Na<sub>2</sub>RuO<sub>3</sub> [C2/c]
functional: r2SCAN+SOC
magnetocrystalline anisotropy energy per unit volume: 0.79 MJ/m³
magnetic anisotropy ΔE: 0.33 meV per magnetic atom

MgCrNi<sub>6</sub> [P4/mmm]
functional: r2SCAN+SOC
magnetocrystalline anisotropy energy per unit volume: -0.14 MJ/m³
magnetic anisotropy ΔE: -0.038 meV per magnetic atom

CoRu7 [P-6m2]
functional: r2SCAN+SOC
magnetocrystalline anisotropy energy per unit volume: 0.10 MJ/m³
magnetic anisotropy ΔE: 0.067 meV per magnetic atom

Ti<sub>4</sub>CoNi [P4/mmm]
functional: r2SCAN+SOC
magnetocrystalline anisotropy energy per unit volume: -0.043 MJ/m³
magnetic anisotropy ΔE: -0.023 meV per magnetic atom

SrFe6Ge6 [P6/mmm]
functional: r2SCAN+SOC
magnetocrystalline anisotropy energy per unit volume: -0.58 MJ/m³
magnetic anisotropy ΔE: -0.12 meV per magnetic atom

La<sub>2</sub>Fe<sub>2</sub>B<sub>2</sub>C [C2/m]
functional: r2SCAN+SOC
magnetocrystalline anisotropy energy per unit volume: 0.026 MJ/m³
magnetic anisotropy ΔE: 0.0088 meV per magnetic atom

Mn<sub>2</sub>NiPd<sub>5</sub> [I4/mmm]
functional: r2SCAN+SOC
magnetocrystalline anisotropy energy per unit volume: 0.29 MJ/m³
magnetic anisotropy ΔE: 0.068 meV per magnetic atom
magnetocrystalline anisotropy field μ₀H_A: 0.70 T
κ (magnetic hardness): 0.58
upper bound on (BH)_max: 213 kJ/m³

Ni<sub>12</sub>AlGe<sub>3</sub> [P4/mmm]
functional: r2SCAN+SOC
magnetocrystalline anisotropy energy per unit volume: 0.10 MJ/m³
magnetic anisotropy ΔE: 0.023 meV per magnetic atom

TaMoCo4 [P-3m1]
functional: r2SCAN+SOC
magnetocrystalline anisotropy energy per unit volume: -3.12 MJ/m³
magnetic anisotropy ΔE: -0.37 meV per magnetic atom

YCoP [I4<sub>1</sub>md]
functional: r2SCAN+SOC
magnetocrystalline anisotropy energy per unit volume: -0.55 MJ/m³
magnetic anisotropy ΔE: -0.17 meV per magnetic atom

Ti<sub>3</sub>CrPt<sub>12</sub> [P4/mmm]
functional: r2SCAN+SOC
magnetocrystalline anisotropy energy per unit volume: -0.53 MJ/m³
magnetic anisotropy ΔE: -0.80 meV per magnetic atom

Fe5Sb2 [Ibam]
functional: r2SCAN+SOC
magnetocrystalline anisotropy energy per unit volume: 0.0046 MJ/m³
magnetic anisotropy ΔE: 0.0006 meV per magnetic atom

Fe<sub>3</sub>CoB<sub>4</sub> [Pm]
functional: r2SCAN+SOC
magnetocrystalline anisotropy energy per unit volume: 0.62 MJ/m³
magnetic anisotropy ΔE: 0.082 meV per magnetic atom

FeCo<sub>3</sub>B<sub>4</sub> [Pm]
functional: r2SCAN+SOC
magnetocrystalline anisotropy energy per unit volume: 0.22 MJ/m³
magnetic anisotropy ΔE: 0.083 meV per magnetic atom

ScMnP [P-62m]
functional: r2SCAN+SOC
magnetocrystalline anisotropy energy per unit volume: 0.013 MJ/m³
magnetic anisotropy ΔE: 0.0039 meV per magnetic atom
magnetocrystalline anisotropy field μ₀H_A: 0.046 T
κ (magnetic hardness): 0.18
upper bound on (BH)_max: 25 kJ/m³

Ca2FeGaO5 [Pnma]
functional: r2SCAN+SOC
magnetocrystalline anisotropy energy per unit volume: 0.090 MJ/m³
magnetic anisotropy ΔE: 0.063 meV per magnetic atom